At the r2SCAN+D3(BJ) level, a sheet of monoclinic tin platinum oxide SnPt2O6 [C2/m, no. 12] (1 monolayer) shows a hole mass (harmonic mean over directions) of 1.668 m_e.